Simulation summary

Crystal & Symmetry & Functional & MLIP equilibrium volume V$_0$ [Å^3/atom] & E$_{form}$ (relaxed and evaluated with an ML potential) [eV atom⁻¹] & Energy relative to competing phases after MLIP-only relaxation [meV atom⁻¹] \\
\hline
tetragonal CaMnN & P4$_2$/mmc, #131 & the learned potential PET-OMATPES, at its own relaxed structure and not DFT's & 16.76 & -0.741 & 63 \\
tetragonal Cs$_3$Hg$_4$F$_{12}$ & P4/mmm, #123 & the learned potential PET-MAD, at its own relaxed structure and not DFT's & 19.34 & -2.028 & 10 \\